HSE06 predicts that the point defect C_B in zincblende BN (charge 0, spin 1/2, about C3v symmetry, nucleus: B with 4 N at 1.49 to 1.58 Å, 2.82 Å from the atom with the most spin, mean of 3 alike) (remark: this charge is never the stable one; in a test radical the isotropic part was over 25% off the all-electron value) has a ¹¹B isotropic HFCC of -6.52 MHz and an axial part b of the boron-11 hyperfine tensor (where A∥ = a + 2b) of 1.19 MHz.